Simulation summary

When gaseous ZnCl(acac) (name: (acetylacetonato)chlorozinc) is calculated with binary-encounter-Bethe (BEB) theory on Hartree-Fock orbitals with an ωB97M-V threshold (remark: this method missed its lab check), the peak total electron-impact ionization cross section is 18.4 Å².